Calculated properties

Crystal  Symmetry  System  Theory  Remark  Result
tetragonal IrO<sub>2</sub> (iridium oxide)  P4<sub>2</sub>/mnm, #136  migration of the Pt interstitial  PBEsol on r²SCAN geometries  not checked against measurements; a structure wasn't relaxed in its final electronic state  migration barrier (along [001]) 0.38 eV; migration barrier (in all three dimensions) 2.06 eV; solution energy at the highest saddle (against bulk Pt) 6.74 eV
trigonal Ta<sub>2</sub>C (tantalum carbide)  P-3m1, #164  vacancy-mediated migration of Sc, on Ta's site, paired with a vacancy of Ta  PBEsol on r²SCAN geometries  not checked against measurements; activation energies built on it missed their lab check  migration barrier (within the (001) plane) 3.65 eV; upper bound on the migration barrier (in all three dimensions) 6.16 eV; top of the highest hop in which the guest moves (above the lowest guest-vacancy pair) 3.34 eV
cuprite (Cu<sub>2</sub>O)  -  migration of the K interstitial, path: the lowest for long-range travel, charge +1  r2SCAN  not checked against measurements  migration barrier 0.31 eV
cubic NiSi<sub>2</sub> (nickel silicide)  Fm-3m, #225  migration of the Cr interstitial  r2SCAN  not checked against measurements  migration barrier (in all three dimensions) 4.51 eV; solution energy at the highest saddle (against bulk Cr) 4.81 eV
cubic W  Im-3m, #229  W-vacancy-assisted migration of W-site Ga, path: the lowest for long-range travel  r2SCAN  -  migration barrier 2.21 eV
NbSi2  P6222  Sn migration by the interstitial mechanism  r2SCAN  not checked against measurements  migration barrier (along [001]) 2.27 eV; migration barrier (in all three dimensions) 2.53 eV; solution energy at the highest saddle (against bulk Sn) 6.68 eV
diffusion of the F interstitial or interstitialcy along the (10-12) twin boundary in WC-type TaN  -  -  RPBE  not checked against measurements  migration barrier (along [1-210]) 1.63 eV
Zr  P63/mmc  Cr migration by the interstitial mechanism  optB86b-vdW on r²SCAN geometries  not checked against measurements; activation energies built on it missed their lab check  migration barrier (along [001]) 0.09 eV